Computed values

Nb (Im-3m), rhodium replacing niobium at the pure screw (1/2)⟨111⟩ dislocation, b = 1/2⟨111⟩, ξ ∥ ⟨111⟩, defect repeated periodically every 8.5 Å along the line by DFT-PBEsol => d_NN(Rh) at the dislocation core 2.73 angstrom, Löwdin atomic charge of Rh at the dislocation core 0.21 e, separation between the most favourable binding site and the centre of the dislocation core 8.9 angstrom, Voronoi excess volume of its most favourable core site before segregation -0.6 %
excess Rh atom in non-crystalline Sc2O3, in the +2 charge state, mean over the most stable site of each cell by DFT (r2SCAN) (remark: this method missed its lab check; a learned potential made the glass) => distance from Rh to its nearest neighbor 1.95 angstrom
Si (Fd-3m), Si-site Rh at a perfect (undissociated) screw dislocation, Burgers vector 1/2⟨110⟩, line along ⟨110⟩, core structure: glide set, reconstructed with a double period, one defect per 15.4 Å of line by DFT (r2SCAN) => shortest interatomic distance from Rh in the bulk crystal (charge state +1) 2.33 angstrom, Lowdin charge of Rh, bulk defect in charge state +1 0.17 e